C8H14CaCl2N6O4 in #2 / r2SCAN+rVV10 / electron density of states mass 9.9 m_e / effective density of conduction states at 300 K 7.8e+20 per cm³ / distance to the next conduction band 0.01 eV / hole mass 38 m_e / hole density of states mass 14 m_e / effective density of valence states at 300 K 1.4e+21 per cm³
As2FeMgO7 in #14 / r2SCAN+U / electron density of states mass 0.43 m_e / effective density of conduction states at 300 K 7.1e+18 per cm³ / distance to the next conduction band of its spin 1.23 eV / hole density of states mass 22 m_e / effective density of valence states at 300 K 2.6e+21 per cm³ / distance to the next valence band of its spin 0.00 eV
BeCuRbSe2 in #67 / DFT-r2SCAN / electron density of states mass 0.50 m_e / effective density of conduction states at 300 K 8.9e+18 per cm³ / distance to the next conduction band 0.19 eV / hole mass 0.71 m_e / hole density of states mass 1.3 m_e / effective density of valence states at 300 K 3.5e+19 per cm³
GaLaO4Sr in #63 / DFT-r2SCAN / electron density of states mass 0.65 m_e / effective density of conduction states at 300 K 1.3e+19 per cm³ / distance to the next conduction band 1.05 eV / hole mass 2.4 m_e / hole density of states mass 8.3 m_e / effective density of valence states at 300 K 6e+20 per cm³
C24H16O4 in C2 / r2SCAN+rVV10 / electron density of states mass 4.4 m_e / effective density of conduction states at 300 K 2.3e+20 per cm³ / distance to the next conduction band 0.03 eV / hole mass 46 m_e / hole density of states mass 17 m_e / effective density of valence states at 300 K 1.7e+21 per cm³
CoC2N4H2 in #58 / DFT-r2SCAN / electron density of states mass 1.6 m_e / effective density of conduction states at 300 K 5e+19 per cm³ / distance to the next conduction band of its spin 0.18 eV / distance to the conduction bottom of the other spin 2.59 eV / hole mass 3.7 m_e / hole density of states mass 2.9 m_e
In3PaSe6Sr2 in #12 / r2SCAN+rVV10 / electron density of states mass 15 m_e / effective density of conduction states at 300 K 1.4e+21 per cm³ / distance to the next conduction band 0.04 eV / hole mass 0.63 m_e / hole density of states mass 0.67 m_e / effective density of valence states at 300 K 1.4e+19 per cm³
ClIZn in #65 / r2SCAN+rVV10 / electron density of states mass 0.34 m_e / effective density of conduction states at 300 K 4.9e+18 per cm³ / distance to the next conduction band 0.75 eV / hole mass 1.7 m_e / hole density of states mass 3.9 m_e / effective density of valence states at 300 K 1.9e+20 per cm³
Cl6RbSbSr in #149 / r2SCAN+rVV10 / electron density of states mass 1.9 m_e / effective density of conduction states at 300 K 6.8e+19 per cm³ / distance to the next conduction band 0.22 eV / hole mass 8.8 m_e / hole density of states mass 8.8 m_e / effective density of valence states at 300 K 6.6e+20 per cm³
CaF6HgMg in #102 / DFT-r2SCAN / electron density of states mass 0.70 m_e / effective density of conduction states at 300 K 1.5e+19 per cm³ / distance to the next conduction band 0.72 eV / hole mass 2.6 m_e / hole density of states mass 14 m_e / effective density of valence states at 300 K 1.3e+21 per cm³
Ca3C3Te in P-6m2 / DFT-r2SCAN / electron density of states mass 2.7 m_e / effective density of conduction states at 300 K 1.1e+20 per cm³ / distance to the next conduction band 0.93 eV / hole mass 0.55 m_e / hole density of states mass 0.84 m_e / effective density of valence states at 300 K 1.9e+19 per cm³
C4H6ClCuN10 in P2/c / r2SCAN+rVV10 / electron density of states mass 7.1 m_e / effective density of conduction states at 300 K 4.7e+20 per cm³ / distance to the next conduction band 0.00 eV / hole mass 5.2 m_e / hole density of states mass 11 m_e / effective density of valence states at 300 K 9.6e+20 per cm³
B4DyMo in #55 / DFT-r2SCAN / electron density of states mass 1.6 m_e / effective density of conduction states at 300 K 5.2e+19 per cm³ / distance to the next conduction band 0.05 eV / hole mass 0.46 m_e / hole density of states mass 1.3 m_e / effective density of valence states at 300 K 3.6e+19 per cm³
CdPdF4 in I4/mcm / DFT-r2SCAN / electron density of states mass 8.5 m_e / effective density of conduction states at 300 K 6.2e+20 per cm³ / distance to the next conduction band 0.00 eV / hole mass 11 m_e / hole density of states mass 15 m_e / effective density of valence states at 300 K 1.4e+21 per cm³
Na2P3 in #69 / DFT-r2SCAN / electron density of states mass 1.2 m_e / effective density of conduction states at 300 K 3.3e+19 per cm³ / distance to the next conduction band 0.03 eV / hole mass 0.63 m_e / hole density of states mass 0.82 m_e / effective density of valence states at 300 K 1.9e+19 per cm³
Cl4I2MoRb2 in #139 / r2SCAN+U+rVV10 / electron density of states mass 3.7 m_e / effective density of conduction states at 300 K 1.8e+20 per cm³ / distance to the next conduction band of its spin 1.12 eV / hole mass 2.2 m_e / hole density of states mass 3.8 m_e / effective density of valence states at 300 K 1.9e+20 per cm³